Simulation summary

* trigonal MgAl₂(0001) in P3̄m1, slab thickness = 21.5 Å: LDA (remark: doubtful: it includes the strain energy of another functional's geometry) surface energy per unit area 1.08 J/m2
* vacancy-ordered double perovskite Cs₂SnI₆(1 1 1), slab thickness = 20.0 Å: HSE06+D3(BJ) electron affinity 5.33 eV